Relaxed structures from a DFT study of the aqueous cleavage of the Si-Ge bond of SiH2(GeH3)-GeH3 (a cluster model of SiGe) by F⁻ with NH4⁺; 3 further explicit waters, its parts already together

They can include metastable forms and fragments. Learned potentials proposed many of the starting structures.

The reactants' complex (1 F, 2 Ge, 18 H, 1 N, 3 O and 1 Si atoms, singlet), relaxed in B3LYP-D4 in a continuum of water:
26
pbc="F F F"
Ge -0.963 2.013 -1.753
Si 0.736 0.338 -1.877
Ge -0.271 -1.79 -2.304
F 0.131 1.058 2.317
N -1.562 -0.681 1.373
O 0.43 -2.726 1.305
O 1.024 3.334 1.418
O 2.055 -0.672 2.12
H -1.968 1.674 -0.633
H -0.376 3.412 -1.465
H -1.74 2.088 -3.084
H 1.497 0.295 -0.602
H 1.691 0.666 -2.97
H 0.675 -2.952 -1.932
H -0.632 -1.921 -3.799
H -1.567 -1.949 -1.485
H -0.937 0.095 1.758
H -1.953 -0.403 0.467
H -0.97 -1.532 1.255
H -2.33 -0.879 2.021
H 0.701 -3.032 0.426
H 1.102 -2.044 1.56
H 0.655 2.464 1.733
H 0.605 3.486 0.559
H 1.35 0.033 2.204
H 2.616 -0.377 1.387

The products' complex (1 F, 2 Ge, 18 H, 1 N, 3 O and 1 Si atoms, singlet), relaxed in B3LYP-D4 in a continuum of water:
26
pbc="F F F"
Ge -2.603 -0.662 -1.34
Si -0.34 -0.249 -2.053
Ge 0.456 -2.727 1.22
F -0.326 -1.801 -2.925
N -0.498 1.09 1.591
O 2.308 1.219 2.015
O -0.253 1.354 -1.119
O 2.292 2.054 -0.591
H -2.988 -2.163 -1.265
H -2.948 -0.06 0.048
H -3.636 -0.028 -2.316
H -0.122 0.465 -3.344
H 0.802 -0.707 -1.221
H -0.894 -2.005 1.078
H 0.39 -3.703 2.409
H 1.568 -1.694 1.47
H -0.933 0.192 1.825
H -0.496 1.221 0.538
H 0.496 1.098 1.913
H -1.02 1.846 2.044
H 2.655 0.313 2.022
H 2.402 1.521 1.076
H -0.807 2.06 -1.483
H 1.344 1.864 -0.836
H 0.756 -3.511 -0.069
H 2.395 3.013 -0.688

An intermediate (1 F, 2 Ge, 18 H, 1 N, 3 O and 1 Si atoms, singlet), relaxed in B3LYP-D4 in a continuum of water:
26
pbc="F F F"
Ge 1.661 -1.128 -0.086
Si 2.15 0.988 0.913
Ge -1.032 -1.201 3.152
F 3.46 0.526 1.882
N -1.803 -0.541 -1.908
O 0.394 0.965 -2.95
O -1.954 0.742 0.593
O 0.413 1.798 -0.301
H 2.521 -2.253 0.535
H 0.182 -1.531 0.065
H 1.975 -1.1 -1.6
H 1.273 1.51 1.979
H 2.852 1.98 0.071
H -1.137 -2.795 3.03
H -1.341 -1.173 4.724
H 0.559 -1.196 3.331
H -2.659 -0.498 -2.471
H -1.033 -0.031 -2.391
H -1.532 -1.523 -1.782
H -1.963 -0.103 -0.971
H 1.185 0.433 -3.138
H 0.312 1.582 -3.694
H -2.689 1.324 0.844
H -1.764 0.178 1.403
H 0.43 1.575 -1.26
H -0.459 1.471 0.031

An intermediate (1 F, 2 Ge, 18 H, 1 N, 3 O and 1 Si atoms, singlet), relaxed in B3LYP-D4 in a continuum of water:
26
pbc="F F F"
Ge 0.367 2.192 1.027
Si 1.572 0.906 -0.594
Ge 2.94 -0.188 1.259
F 0.556 1.581 -1.974
N -0.919 -1.676 1.079
O -1.706 0.213 -2.189
O -0.981 -2.407 -1.649
O -2.736 0.353 0.369
H -0.902 2.928 0.519
H 1.295 3.279 1.626
H -0.08 1.316 2.223
H 2.787 1.493 -1.22
H 1.131 -0.458 -0.99
H 2.097 -1.18 2.146
H 4.11 -1.125 0.786
H 3.654 0.675 2.359
H -0.806 -2.067 0.115
H -1.558 -0.85 0.998
H -1.336 -2.381 1.696
H -0.008 -1.395 1.46
H -2.216 0.469 -2.973
H -0.887 0.769 -2.198
H -1.224 -1.499 -1.951
H -0.121 -2.584 -2.06
H -2.437 0.386 -0.571
H -2.591 1.25 0.707

An intermediate (1 F, 2 Ge, 18 H, 1 N, 3 O and 1 Si atoms, singlet), relaxed in B3LYP-D4 in a continuum of water:
26
pbc="F F F"
Ge 2.266 -0.841 1.306
Si -0.064 -1.301 1.551
Ge 0.386 -2.637 -1.726
F -0.537 -0.3 2.813
N -2.431 1.428 -0.591
O 1.065 2.355 -0.263
O -0.93 2.339 1.617
O -0.159 0.689 -2.121
H 2.607 -0.421 -0.136
H 3.089 -2.099 1.651
H 2.701 0.295 2.259
H -0.4 -2.64 2.082
H -0.969 -0.85 0.478
H -0.739 -3.777 -1.695
H 0.522 -2.617 -0.101
H 1.602 -3.668 -1.888
H -1.672 1.126 -1.245
H -3.038 0.63 -0.376
H -2.991 2.17 -1.023
H 0.033 -0.289 -2.115
H 1.942 2.019 -0.028
H -0.123 2.352 1.045
H -0.811 1.574 2.207
H -1.984 1.781 0.291
H -0.087 0.956 -3.051
H 0.721 1.727 -0.94
